First-principles data

At the r2SCAN level, a silicon substitutional on arsenic (SiAs) (9-fold site) in CaPd6As4 (P-6m2) (1 in 12) shows a density of states within about 0.4 eV of the Fermi level of 0.494 states/eV per atom.
At the PBEsol level, K2CdSiTe4 (I-42m) shows an electron effective mass of 0.32 m_e.